compound  space group  functional  reflectance (450 nm) [%]  reflectance (550 nm) [%]  reflectance (633 nm) [%]  reflectance (650 nm) [%]
Cr$_4$InS$_8$  F$\bar{4}$3m, No. 216  r²SCAN  29  30  28  28